Calculated properties

Within HSE06, a (101)-oriented slab of NiCuIn4 (parent-cubic {111} orientation, thickness of about 7 Å, with replacement of the outermost indium by aluminum) is found to have a density of states within about 0.2 eV of the Fermi level of 0.237 states/eV per atom.